According to HSE06 on r2SCAN geometries, a Zn atom (bonded to 4 O; 2.44 Å from the defect) at interstitial H (charge -1; as H on metal; nearest metals Ga at 1.6 Å, Zn at 2.4 Å, Zn at 2.4 Å, Zn at 2.8 Å and In at 3.0 Å) in reduced-density amorphous InGaZnO4 (ρ = 5.24 g cm⁻³) (remark: such values missed their lab check; a learned potential made the glass; usually not the lowest form at this charge) has a quadrupole coupling C_Q of ⁶⁷Zn of -15.9 MHz.